DFT results

At the r2SCAN with spin-orbit coupling level, ferroelectric LiTaO3 in R3c shows a spin splitting at the valence edge in r2SCAN of 2 meV, a spin splitting at the conduction edge in r2SCAN of 16 meV, a Rashba coefficient of the conduction edge in r2SCAN of 0.30 eV Å and a valley splitting of the valence edge in r2SCAN of 2 meV. At the HSE06 level, K2Ti2O5 in C2/m, #12 shows a computed least direct gap of 5.06 eV.